DFT results

Formula & System & Method & Remark & Result \\
\hline
N vacancy near the Si₃N₄/Al₀.₂₅Ga₀.₇₅N interface, polar faces of Al₀.₂₅Ga₀.₇₅N & 2.3 Å deep in a-Si₃N₄ on N-face Al₀.₂₅Ga₀.₇₅N (0001̄), interface 2, 3 Si neighbours & r²SCAN & one site in one model; the glass itself may hold the carrier; includes a wider rearrangement of the stack; the defect moves or rebonds away from this site; not converged with the cell's size; the same calculation in HSE06 missed its lab check & ε(+3/-1) − E_VBM, Al₀.₂₅Ga₀.₇₅N 2.38 eV \\
oxygen vacancy near the Al₂O₃/Al₀.₂₅Ga₀.₇₅N(0001) interface & 1.1 Å into amorphous Al₂O₃ from interface 1, Ga face (0001) of Al₀.₂₅Ga₀.₇₅N against Al₂O₃, site bonded to 2 Al + 1 Ga & HISS & one site in one model; a lower structure may be missing; the same calculation in HSE06 missed its lab check & ε(+2/0) − E_VBM, Al₀.₂₅Ga₀.₇₅N 3.19 eV \\